Calculated properties

α-cristobalite SiO2(101) with 2.4 OSiMe3 and 2.4 OH per nm², C atom (in a molecule with no bond to the surface; bonded to H and 2 C; one of 5 alike) of intact adsorbed aniline, coverage 0.61 per nm²
functional: r2SCAN+rVV10
remark: one of several forms of this termination
bond length C-H: 1.08 Å
shortest bond length C-C: 1.39 Å
longest bond length C-C: 1.40 Å
height above the adsorbate-free surface's top heavy atom: 0.6 Å